First-principles data

[PET-OMat-S (machine-learned potential)] MoPt4 in I4/m: lowest zone-centre optic mode frequency (negative when imaginary) = 107.4 1/cm
[r2SCAN] wolframite InNbO4, +4.5% shear strain between [100] and [010]: lowest zone-centre optic mode frequency (negative when imaginary) = 115.0 1/cm
[PET-OMat-S (machine-learned potential)] Cl4 Cs2 Zn1 in I4/mmm: lowest zone-centre optic mode frequency (negative when imaginary) = -79.80 1/cm
[PBEsol] cubic Li3Sb, +1.2% shear strain between [110] and [001]: lowest zone-centre optic mode frequency (negative when imaginary) = 172.0 1/cm